Calculated properties

crystal; symmetry; theory; B0 [GPa]
AcTc₂Ge₂; I4/mmm; r2SCAN; 105
ScTi₄C₅; I4/m; r2SCAN; 238
Ba₃NiNb₂O₉; P6₃/mmc; PBEsol; 127
TlInSe2; P63/mmc; r2SCAN+rVV10; 49